{"compound": "SnS2", "space_group": "#122", "method": "r2SCAN+rVV10", "electron effective mass in the ab plane [m₀]": 0.33, "m_e*[001] [m₀]": 0.37}